out-diffusion of sulfur at the C54-TiSi2(111) surface with Si termination, a < b < c convention, 1.5 S nm⁻², emergence from the most stable subsurface site at depth ≤ 2.15 Å to the most stable surface site / rev-vdW-DF2 (remark: not checked against measurements; the clean surface is partly reconstructed; a host atom moved far off its site; metastable, as a structure with a displaced host atom lies lower; the saddle leads to a state with a displaced host atom) / ZPE-uncorrected overall barrier: 0.37 eV / ΔZPE‡: -0.01 eV